Computed values

Formula	Space group	Functional	Formation energy [eV/atom]
orthorhombic CrPo2	Pnnm	r²SCAN+rVV10	-0.11